DFT results

r²SCAN predicts that Ge on Y's site next to N on O's site in cubic Y2O3 in Ia-3 (charge +4, C1 symmetry, atom: the defect's N, with 2 O, 1 Ge and 2 Y as neighbours) has an Einstein frequency along the stiffest axis (all other atoms fixed) of 781 cm^-1, a ν̃_E (intermediate-stiffness axis, all other atoms fixed) of 588 cm^-1 and a lowest vibrational wavenumber from the single-atom partial Hessian (all other atoms frozen) of 516 cm^-1. RPBE//rev-vdW-DF2 gives Ru(CH3CH) adsorbed on Ru(10-15) (remark: the same calculation in rev-vdW-DF2 missed its lab check) a reaction energy of formation from solid ruthenium, gaseous CH4 and gaseous H2 of 1.79 eV. scalar-relativistic MP2 gives an isolated pair of neutral Ni and Ba atoms (lowest electronic state found, spin-unrestricted) (remark: unlike r2SCAN's) a difference between the numbers of majority- and minority-spin electrons at 0.6 Å of 2. r²SCAN+rVV10 gives cation-deficient wurtzite Zn0.67Mg0.33O with 2.08% of cation sites vacant to compensate Al on 4.17% of cation sites (no applied stress, one SQS realization with cell contents Zn29Mg16Al2O48) (remark: not checked against measurements) a kt^2 of 14.0 %. r²SCAN-D4/SMD//B3LYP-D4 predicts that the H3PO4-induced splitting of the Si–N bond in a water-solvated silicon nitride cluster (Si(OH)3-NH2) (with 4 extra explicit water molecules and 1 M etchant, via an associative route) (remark: this method missed its lab check; ωB97M-V's Si-N barriers are far below those from measured etch rates) has a Gibbs energy of activation at 25 °C taken as the largest increase from the reactants or any preceding minimum of 21.5 kJ/mol and a log₁₀(k_TST/s⁻¹) per bond (25 °C, [etchant] = 1 M) of 9.0. HSE06-D3(BJ)//r²SCAN+rVV10 gives the etch step (*O)2SiF2 + HF(g) → (*O)SiF3 + *OH (HF breaking the Si-O back bond) on amorphous SiO2 (4.1 OH/nm²) (initial Si site coordination: 2 F at 1.58/1.58 Å + 2 O at 1.59/1.61 Å, A_cell = 1.45 nm²) (remark: r2SCAN+rVV10 missed its lab check on barriers; one patch of a glass that a learned potential made; one site of one small amorphous model; the surface is metastable, as it has a lower form) a barrier height measured from the adsorbed state of 0.81 eV, a transition-state energy relative to the separated reactants of 0.56 eV, a transition-state energy relative to the final state, ETS − EFS of 0.83 eV and an overall barrier height, max(Ej − Ei) for state j after state i of 0.81 eV. rev-vdW-DF2 predicts that the CH3Cl/TiSi2(021) adsorption system (C49 phase, Si outermost layer, axes ordered a < c < b) (remark: this method missed its lab check on binding energies) has an adsorption Gibbs free energy ΔG_ads(T, p) at T = 200 °C and p = 10 Pa, harmonic approximation of 0.72 eV, an adsorption Gibbs free energy ΔG_ads(T, p) at T = 300 °C and p = 10 Pa, harmonic approximation of 0.91 eV and an adsorption Gibbs free energy ΔG_ads(T, p) at T = 400 °C and p = 10 Pa, harmonic approximation of 1.10 eV. scalar-relativistic Hartree-Fock predicts that an isolated neutral Os–Au atom pair (state: lowest found, energy reference: free atoms) (remark: not checked against measurements) has a two-body interaction energy at 1 Å separation of 326.4 eV and a two-body interaction energy at 1.1 Å separation of 203.1 eV.